r²SCAN predicts that CuSiAsTe in Pmn2$_1$, orthorhombic has an E$_f$ of -0.09 eV/atom. r²SCAN gives a dilute solid solution of oxygen in ζ-dimanganese nitride a heat of solution of oxygen on the nitrogen sublattice of -2.96 eV, a heat of solution of oxygen on the nitrogen sublattice at the solubility limit of 0.81 eV and a volume change per O atom substituting for N of 3.9 Å³. r²SCAN gives ScNb$_2$O$_6$ in P4$_2$/mnm, tetragonal an average volume per atom of 11.9 A^3/atom. HSE06 gives Ca$_3$Bi$_2$Ge$_3$O$_{12}$ in Ia$\bar{3}$d, cubic a calculated direct band gap of 4.06 eV, a calculated fundamental gap including spin–orbit effects of 3.59 eV, a calculated density of 5.74 g/cm³ and a signed distance to the hull of all other phases (positive above) of 50 meV per atom. r²SCAN predicts that ThAl$_3$ in P6$_3$/mmc, hexagonal has a shear modulus G of 46 GPa and a Young's modulus (Y) of 118 GPa. r²SCAN gives the (110) surface of Zn$_3$Sb$_2$O$_8$ in C2/c, monoclinic a surface energy γ of 0.85 J m-2. r2SCAN+rVV10 predicts that Ag$_2$BeSiS$_4$ in I$\bar{4}$, tetragonal has a calculated density of 4.19 g/cm³, a signed distance to the hull of all other phases (positive above) of -4 meV per atom and a cohesive energy per atom of 4.08 eV/atom. r²SCAN predicts that CoAl$_{15}$Ge$_{16}$O$_{48}$ in P312, trigonal has a calculated VBM–CBM gap of 2.59 eV. r²SCAN gives the (31$\bar{3}$) surface of Ag$_5$Au$_5$Zn$_2$ in C2/m, monoclinic a surface energy γ of 0.92 J m-2. r²SCAN predicts that the (001) surface of Ga$_7$Ti(BF$_4$)$_8$ in P1, triclinic (remark: perhaps lowered by a distortion) has a surface energy γ of 0.11 J m-2. PBEsol predicts that TiTa$_3$Nb$_2$ in Cmmm, orthorhombic (face: (1 1 0)) (remark: 56% if the elements aren't told apart) has a proportion of the equilibrium particle surface occupied by the dominant facet type of 37 %. r²SCAN predicts that a dilute solid solution of phosphorus in Ti$_2$SiC MAX phase has a heat of solution of phosphorus on the carbon sublattice of 0.19 eV, a heat of solution of phosphorus on the carbon sublattice at the solubility limit of 1.75 eV and a volume change per P atom substituting for C of 10.8 Å³. r2SCAN+rVV10 gives Hg$_7$Tl$_5$ in C2/m, monoclinic a magnetic moment per atom of 0.00 Bohr magnetons per atom. HSE06 predicts that LaAsO4 in I41/a has a calculated direct band gap of 6.30 eV. r²SCAN gives Tb$_3$Co$_2$Ge$_4$ in C2/m, monoclinic an average volume per atom of 19.6 A^3/atom. G0W0@r2SCAN predicts that PbSb2O6-type strontium metaantimonate has a calculated direct–fundamental quasiparticle gap difference (G₀W₀, electron–hole interaction neglected) of 0.27 eV.